First-principles data

Calculations on YP<sub>3</sub>O<sub>9</sub> (10-1) (P2<sub>1</sub>/m) (outermost layer 2 O, subsurface 2 O (out of P<sub>2</sub>O<sub>2</sub>), O, 2 P (out of P<sub>2</sub>O<sub>2</sub>), PO, 2 O and 2 O) with r2SCAN meta-GGA yield a surface energy of 0.96 J/m2.